Computed values

* BaMn₂Bi₂ [I4/mmm], at 1 GPa: r²SCAN volume strain εV -2.517 %
* Nb₂WCN₂ [Amm2], applied [010]–[001] shear of +4.5%: PET-OMat-S (machine-learned potential) lowest zone-center optical phonon frequency (negative if imaginary) 154.9 1/cm
* AuBSe2 [I-42d]: mBJ me* 0.14 mₑ
* GaN [P4₂/mnm]: PBEsol+D3(BJ) calculated bandgap energy 1.90 eV; vs experimental value: GaN (P63mc): band gap = 3.39 eV (bulk)